Calculated properties

- C16H20Cl2CuN8O6 [P-1, No. 2]: r2SCAN+rVV10 elastic stiffness C11 30.4 GPa, elastic stiffness C12 13.5 GPa, elastic stiffness C13 10.3 GPa, elastic stiffness C22 37.0 GPa, elastic stiffness C23 20.4 GPa, elastic stiffness C33 31.0 GPa